Calculated properties

Formula	Space group	Theory	Lattice parameter a [angstrom]	Unit cell dimension c [angstrom]	observed
4H-lead(II) iodide	P6$_{3}$mc, No. 186	PBE+D3(BJ)	4.555	14.01	a = 4.56, c = 13.96 Å (4H)